PET-OMat-S (machine-learned potential) predicts that lithium arsenate in I-42m, no. 121 has a GH of 42.82 GPa, a Young's modulus E in the Hill approximation of 105.7 GPa, an elastic constant C11 of 102.4 GPa, an elastic constant C12 of 45.26 GPa, an elastic constant C13 of 49.72 GPa and an elastic constant C33 of 103.8 GPa.

r2SCAN predicts that ordered Ga0.2Al0.8P0.4As0.6 in I-4m2, no. 119 has a length of lattice vector a of 3.954 Å, a c of 27.97 Å, a ρ of 3.526 g/cc and an average nearest-neighbor distance of 2.416 Å.

PET-OMat-S (machine-learned potential) gives AgCuS in P63/mmc (on the lattice of NaCuS) (remark: without LO-TO splitting) a top zone-centre optical mode of 236 cm⁻¹.

PBEsol predicts that Cs4TlI4Cl in I4, no. 79 (+0.8% uniaxial strain parallel to [100]) has an average volume per atom of 50.8 A^3/atom.